| compound | space group | system | theory | result | experiment |
|---|---|---|---|---|---|
| ordered Ge$_{0.5}$Sn$_{0.5}$O$_{2}$ | P2$_{1}$/c, No. 14 | (001) surface, 5.1 Å film | GGA-PBE | surface formation energy 1.13 J m-2 | - |
| rocksalt NaF | Fm-3m, No. 225 | - | LDA | formation energy per atom -2.92 eV atom⁻¹ | formation enthalpy -574 kJ/mol, or -2.97 eV/atom (298 K) |
| Pb$_{3}$SnSeTe$_{3}$ | P4/mmm, No. 123 | (110) surface, 12.9 Å film | GGA-PBE | surface formation energy 0.08 J m-2 | - |
| rhombohedral Bi | R-3m | Sb substituting for Bi, 6.25% Sb | r²SCAN | lattice constant a 4.524 Å; average of the 6 shortest interatomic distances from the doping site 3.315 Å | - |